First-principles data

| compound | system | method | remark | ¹⁷O quadrupolar coupling constant C_Q [MHz] |
|---|---|---|---|---|
| amorphous In-Zn-O with In:Zn = 1:1 | O atom (bonded to 3 In and 1 Zn; 3.12 Å from the defect) at an O vacancy (charge 0; the missing O was bonded to 2 In and 2 Zn; nearest metals In at 1.7 Å, In at 2.0 Å, Zn at 2.1 Å, Zn at 2.5 Å and In at 3.6 Å) | LAK on r2SCAN geometries | such values missed their lab check; a learned potential made the glass; the sign means little, as η is near 1 | 1.38 |
| a-In–Ga–Zn–O with cation ratio In:Ga:Zn = 2:1:1 | O atom (bonded to 3 In and 1 Ga at 1.84 to 2.36 Å), pristine, quenched model 8 | r2SCAN with semicore states | such values missed their lab check; a learned potential made the glass | -2.06 |